Calculated properties

Calculations on the Al_Ge-Al_Ge complex in rutile GeO2 (P42/mnm, No. 136) (charge -1, spin 1/2, about Cs symmetry, nucleus: Ge with 6 O at 1.84 to 1.97 Å, 1.97 Å from the atom with the most spin) with DD-PBE0 on HSE06 geometries (remark: the isotropic part lacks core polarization) yield an isotropic ⁷³Ge hyperfine coupling a of 7.99 MHz and an axial ⁷³Ge hyperfine coupling b (A∥ = a + 2b) of 0.31 MHz.
Calculations on the etch step *InF2 + HF(g) → *InF2-F + H (on 1 O), where F is shared with In and In (HF splitting its H-F bond; once the site has reacted with 2 HF) on bare bixbyite In2O3(111) (1.78 nm² cell) with transition-state theory on r2SCAN+rVV10 (remark: not checked against measurements; a lower path may exist) yield a log10 of the rate of crossing the barrier in s⁻¹ (from the gas at 1 Torr, per free site, 600 °C) of 1.1, a log10 of the rate constant of crossing the barrier in s⁻¹ (from the adsorbed state, 25 °C) of -12.6, a log10 of the rate constant of crossing the barrier in s⁻¹ (from the adsorbed state, 250 °C) of -1.9 and a log10 of the rate constant of crossing the barrier in s⁻¹ (from the adsorbed state, 600 °C) of 3.9.
Calculations on the Si-Si bond-breaking attack of OH⁻(aq) on the SiF3-SiH2OH cluster model of silicon (3 additional explicit H₂O, etchant at 1 mol L⁻¹, associative reaction path) with DLPNO-CCSD(T)/CBS//B3LYP-D4 plus ωB97M-V/SMD solvation (remark: this method missed its lab check) yield a Gibbs energy of the reactant complex relative to the separated reactants (25 °C) of -27.5 kJ/mol, a Gibbs energy of the first transition state relative to the separated reactants (Si-O forms and H transfer, 25 °C) of -3.9 kJ/mol, a Gibbs energy of the first intermediate relative to the separated reactants (adduct, 25 °C) of -74.0 kJ/mol, a Gibbs energy of the second transition state relative to the separated reactants (Si-O forms, Si-Si breaks and H transfer, 25 °C) of 34.7 kJ/mol, a Gibbs energy of the second intermediate relative to the separated reactants (with the bond broken and a new group on the center, 25 °C) of -15.4 kJ/mol and a Gibbs energy of the third transition state relative to the separated reactants (3 H transfers, 25 °C) of 8.1 kJ/mol.
With HISS, we obtain for C_O in A-La2O3 (total magnetization (μB): 2 for q = +2, 1 for q = +1) (remark: one charge is never the lowest (negative U); such values missed their lab check) an emission width at 0 K (electron capture at charge +2) of 0.46 eV.
Calculations on the etch step HF(g) → F (on 1 Ta) + H (on 1 OH) (HF splitting its H-F bond, starting over Ta and O) on amorphous Ta2O5 surface with a coverage of 4.7 OH/nm² (computational cell spanning 1.27 nm² in the surface plane) with r2SCAN+rVV10 (remark: not checked against measurements; one patch of a glass that a learned potential made; the surface is metastable, as it has a lower form) yield an adsorption energy before reaction (negative if bound) of -1.05 eV, a reaction energy (from the separated reactants to the product) of -0.75 eV and an energy of the same dissociation (from the separated reactants to its lowest product found, which may be bonded otherwise than in the equation) of -1.27 eV.
Calculations on the gas-phase ligand exchange Ni(acac)2 + SiH(CH3)3 → NiH(acac) + Si(CH3)3(OC(CH3)(CHC(CH3)(O))) (acac: acetylacetonate) with PBE0-D3(BJ)//ωB97X-D3(BJ) (remark: not checked against measurements; a ground state's spin is unsure) yield a reaction enthalpy at 298 K of 121.0 kJ/mol.
Calculations on a Zn atom (bonded to 4 O; 3.33 Å from the defect) at an O vacancy with one H 4.1 Å away (charge -1; as H on metal; the missing O was bonded to 2 In and 2 Zn; the metals nearest to the vacant site are Zn at 1.6 Å, In at 1.8 Å, In at 2.5 Å, In at 3.1 Å and Zn at 3.3 Å) in a-InZnO (In:Zn = 1:1) with r2SCAN (remark: such values missed their lab check; a learned potential made the glass; metals trap two of the electrons, and in HSE06 such forms are almost never as stable as charge +1) yield a quadrupole coupling C_Q of ⁶⁷Zn of 16.2 MHz and a field-gradient asymmetry η of 0.17.
Calculations on a surface O atom (bonded to Ga, and to W of the adsorbate; 0.6 Å below the adsorbate-free surface's top heavy atom) beside the adsorbed product of the step O-W(NtBu)2(NMe2)* + H2O → O-W(NtBu)2(OH)* + HNMe2 (earlier: W(NtBu)2(NMe2)2 binds at O-H and loses NMe2 as HNMe2) on amorphous InGaZnO4 with 6.9 OH per nm² (coverage 0.86 per nm²) with HSE06 ΔSCF on r2SCAN+rVV10 geometries (remark: its lab check passed, but had no case like this; one small patch, and a learned potential made the glass; the surface is metastable, as it has a lower form; the product may have lower forms) yield a core-level O 1s binding energy (from the vacuum level of the adsorbate-free surface, calibrated to one measured line) of 535.48 eV and a core-level O 1s binding-energy shift (relative to the substrate's own line) of 0.95 eV.
Calculations on the second transition state in the aqueous cleavage of the Ge-Ge bond of GeH2-Ge on an edge of a ten-atom cage cut from germanium and capped with H, as on a (100) face (a cluster model of germanium) by water (3 further explicit waters, in pure water, direct path with no adduct; at this point: H transfer) with B3LYP-D4/C-PCM yield a Ge-Ge distance (bond to the leaving group) of 4.217 Å and a magnitude of the imaginary frequency of 588 cm-1.
Calculations on the Sc_Si-Si_C complex in 4H-SiC (P63mc, No. 186) (minimum-energy configuration at every charge state) with HSE06 (remark: its two charges lie on unlike sites or axes; a charge isn't stable at this strain; not checked against measurements) yield a transition level above the valence band top at a hydrostatic volume change of -1.5% (+3/+1) of 1.028 eV, a transition level above the valence band top at a hydrostatic volume change of +1.5% (+3/+1) of 0.876 eV, a transition level above the valence band top at +2% biaxial strain in the (001) plane (+3/+1) of 0.624 eV and a transition level above the valence band top at +1% strain under uniaxial stress along [100] in the most favourable orientation (+3/+1) of 0.838 eV.
Calculations on CoCp2 adsorbed on aminated monoclinic HfO2(001), with 3.8 bridging NH2 and 3.8 bridging OH per nm² (coverage 0.95 per nm², intact) with r2SCAN+rVV10 (remark: the surface is metastable, as it has a lower form) yield a net Bader charge on the adsorbate of 0.00 e, a vacuum level shift on adsorption of -0.21 eV and a magnitude of the adsorbate's Hirshfeld spin moment of 0.97 μB.
Calculations on Hf on Al's site next to interstitial H in α-Al2O3 (R-3c) (net spin 0 μB at charge 0 and 1 μB at charge -1) with HSE06 (remark: such values missed their lab check) yield an emission width at 0 K (hole capture at charge -1) of 0.73 eV.
With ωB97M-V//r2SCAN+rVV10, we obtain for the etch step CHF3(g) → CF2 (near the surface, with no covalent bond to it) + F (on 1 Ti) + H (on 1 O), with the surface's Ti-O parted (CHF3 breaking its C-F bond) on clean anatase TiO2 (001) slab (simulation cell with a 1.28 nm² cross-section parallel to the surface) (remark: not checked against measurements; the surface is metastable, as it has a lower form) an adsorption energy before reaction (negative if bound) of -0.62 eV and a reaction energy (from the separated reactants to the product) of -0.22 eV.
With HSE06 (partly with r2SCAN force constants) + T-matrix and Boltzmann transport, we obtain for B_Se in zinc-blende ZnSe (defect charge -1, spin moment 2 μB, concentration 1·10²⁰ cm⁻³, neglecting scattering by free electrons and holes) (remark: the same calculation in r2SCAN missed its lab check on dopants that give free carriers; the defect's scattering is probably a little low; leaves out scattering by the defect's spin or reorientation; from a small supercell, whose images affect the defect strongly) a lattice thermal conductivity at 300 K (free paths limited by boundaries to 20 nm) of 3.42 W/(m K), a lattice thermal conductivity at 300 K (free paths limited by boundaries to 100 nm) of 6.36 W/(m K) and a lattice thermal conductivity at 300 K (free paths limited by boundaries to 1000 nm) of 10.4 W/(m K).
Calculations on the reaction O-H* + SiCl4 + pyridine → O-SiCl3* + pyridine·HCl (first ligand exchange) on hydroxylated α-cristobalite SiO2(101) (single silanols, 4.9 OH/nm²) (calculated in a cell of 1.63 square nanometers) with transition-state theory on HSE06-D3(BJ)//r2SCAN+rVV10 (remark: r2SCAN+rVV10 missed its lab check on barriers) yield a log10 of the rate constant of crossing the barrier in s⁻¹ (from the adsorbed state, 100 °C) of 3.2, a log10 of the rate constant of crossing the barrier in s⁻¹ (from the adsorbed state, 200 °C) of 5.0, a log10 of the rate constant of crossing the barrier in s⁻¹ (from the adsorbed state, 300 °C) of 6.1 and a log10 of the rate constant of crossing the barrier in s⁻¹ (from the adsorbed state, 400 °C) of 7.0.
Calculations on an O atom (bonded to 1 Ga and 3 Zn; 2.86 Å from the defect) at an O vacancy holding one H (charge +1; as H on metal; the missing O was bonded to 4 Zn; nearest metals Zn at 1.8 Å, Zn at 1.9 Å, Zn at 2.6 Å, Zn at 2.7 Å and Zn at 3.1 Å) in a-GaZnO (Ga:Zn = 1:5) with r2SCAN (remark: such values missed their lab check; a learned potential made the glass) yield a quadrupole coupling C_Q of ¹⁷O of 3.82 MHz and a field-gradient asymmetry η of 0.67.
Calculations on gaseous SbCl2(NiPr2) (name: dichloro(diisopropylamido)antimony) with r2SCAN-D4//ωB97X-D3(BJ) (remark: not checked against measurements) yield a vertical ionization energy of 7.99 eV, an adiabatic electron affinity of 1.43 eV and an anion vertical detachment energy of 2.95 eV.
Calculations on the etch step XeF2(g) → F (on 1 Pt) + XeF (on 1 Pt) (XeF2 breaking its Xe-F bond) on clean Pt(111) surface (simulation cell with a 1.07 nm² cross-section parallel to the surface) with r2SCAN+rVV10 (remark: not checked against measurements; its electronic state is in doubt) yield an adsorption energy before reaction (negative if bound) of -0.50 eV and a reaction energy (from the separated reactants to the product) of -1.45 eV.
Calculations on a Ga atom (bonded to 5 O; to 6 O without the defect; 3.96 Å from the defect) at an O vacancy (charge 0; the missing O was bonded to 2 Ga and 1 Zn; nearest metals Zn at 1.6 Å, Ga at 1.7 Å, Ga at 1.7 Å, Ga at 3.2 Å and Ga at 3.7 Å) in amorphous Ga-Zn oxide (Ga:Zn = 5:1) with HSE06 on r2SCAN geometries (remark: such values missed their lab check; a learned potential made the glass) yield a quadrupole coupling C_Q of ⁷¹Ga of -20.6 MHz.
With HSE06, we obtain for Co_Sn in tetragonal rutile SnO2 (charge -1, spin 2, about D2h symmetry, nucleus: O with 2 Sn at 2.03 to 2.04 Å and 1 Co at 2.04 Å, 2.04 Å from the atom with the most spin, mean of 4 alike) a net p spin on the atom (in its PAW sphere) of 0.090 electrons.
Calculations on antimony impurity atoms dissolved in HfC (Fm-3m, No. 225) (chemical-potential range limited by precipitation of the pure elements or by vacancies forming spontaneously, without other compounds as competing phases) with optB86b-vdW on r2SCAN geometries (remark: not checked against measurements) yield an equilibrium activation energy of diffusion as an interstitial, from its most stable site (Hf-rich) of 9.49 eV and an equilibrium activation energy of diffusion as an interstitial, from its most stable site (C-rich) of 9.41 eV.
With r2SCAN, we obtain for a freestanding 0.85-nm-thick (11-20)-oriented thin film of IrAl3 (P63/mmc, No. 194) (4-layer slab) a density of states at the Fermi level of 0.244 states/(eV atom).
Calculations on the polar Pca2₁ phase of Hf0.25Zr0.75O2 with 6.25 cat.% Si (zero stress, single Zr23Hf7Si2O64 SQS, single domain, axis 1 ∥ long axis, axis 3 ∥ P (fluorite reference)) with r2SCAN+rVV10 (remark: not checked against measurements; a more distorted form of the stress-free polar phase is lower) yield a piezoelectric constant e33 of -2.08 C/m², a piezoelectric constant e31 of -2.12 C/m², a piezoelectric constant e32 of -1.80 C/m², a piezoelectric constant e15 of -0.44 C/m² and a piezoelectric constant e24 of 0.95 C/m².
Calculations on amorphous Zr41Si11N48 with one Zr atom replaced by Y (arithmetic mean over sites) with r2SCAN (remark: not checked against measurements; a learned potential made the glass; some hops don't start from their lowest state; sites were chosen for an easy hop of the host's atom) yield a barrier to hop into a neighbouring Zr vacancy of 1.43 eV.
Calculations on Sc,W-codoped polar orthorhombic ZrO2 (Pca2₁) with 12.5% Sc and 6.25% W on the cation sites (stress-free, Zr26Sc4W2O64 SQS supercell, one configuration) with r2SCAN+rVV10 yield an effective coordination number of Sc of 6.5, a mean bond length of Sc of 2.154 Å, an effective coordination number of Zr of 6.6, a mean bond length of Zr of 2.139 Å, an effective coordination number of W of 5.7 and a mean bond length of W of 1.938 Å.
Calculations on N migration by the interstitial mechanism in Ti2AlC (P63/mmc) (at the highest saddle for diffusion within the (001) plane, N next to 1 Al and 2 Ti) with r2SCAN yield a Bader charge of N of -1.92 e and a Bader volume of N of 14.3 Å³.
Calculations on S diffusion along the coincidence interface of Cu(111) with Ru(0001) (matched at 13:12 surface cells, rotated by 16.1°, Ru strained by -2.7% and -2.7%) with r2SCAN (remark: this method missed its lab check; an idealized interface) yield an activation energy including any defect formation (along [-101]) of 1.37 eV, an activation energy including any defect formation (along [1-21]) of 1.37 eV, an activation energy in the easiest direction minus the bulk's of -0.11 eV and an activation energy in the easiest direction minus the bulk's, plus the segregation energy of -0.70 eV.
Calculations on diamond(111), with one H on each top C atom, after adsorbing 1.1 HCl per nm² (simulation cell with a 0.88 nm² cross-section parallel to the surface) with HSE06//r2SCAN+rVV10 (remark: a rebuilt layer, which a real surface needn't reach; r2SCAN+rVV10 missed its lab check on level shifts) yield a shift of the vacuum level from the unmodified surface (against the potential deep in the slab) of 0.38 eV.
Calculations on the SeMoS/SMoSe bilayer of Janus MoSSe in the AbA BcB configuration (8 GPa pressure applied perpendicular to the layers, first letter is the lowest site, anion sites in capitals) with LDA (remark: not checked against measurements) yield a valence band maximum relative to the vacuum above of -4.300 eV and a conduction band minimum relative to the vacuum above of -4.043 eV.
With binary-encounter-Bethe (BEB) theory on Hartree-Fock orbitals with an ωB97M-V threshold, we obtain for gaseous NbCl5(PMe3) (name: pentachloro(trimethylphosphine)niobium) (remark: not checked against measurements) a peak total electron-impact ionization cross section of 30.3 Å² and an electron energy at the peak of the ionization cross section of 72 eV.
Calculations on K_Hf in CdI2-type HfS2 with HSE06 (remark: a lower state may be missing) yield a transition level above valence band (-1/-3) of 0.96 eV and a transition level below conduction band (-1/-3) of 0.90 eV.
Calculations on an O atom (bonded to O, and to Si of the surface) of intact adsorbed O2 on bare Si0.5Ge0.5(100), with buckled dimers (p(2×2)) (coverage 0.82 per nm²) with PBEsol ΔSCF on r2SCAN+rVV10 geometries (remark: not checked against measurements; one random arrangement of the alloy; at best metastable, as a reacted form is lower; less sure, as electrons probably drifted into a level that the hole pulls down) yield a core-level O 1s binding-energy shift (relative to O bonded to 2 H in gaseous H2O) of -3.38 eV.